Calculated properties

TiAl3 (I4/mmm), Ar trapped at a vacancy of Al, the lowest of the inequivalent Al sites, Ar next to 4 Ti and 8 Al | DFT (r2SCAN) | smallest ħω of the three localized Ar modes in a rigid host lattice 19 meV | ħω_2 of Ar in the frozen host (ω1 ≤ ω2 ≤ ω3) 19 meV | highest vibrational mode energy ħω of Ar (host atoms fixed) 28 meV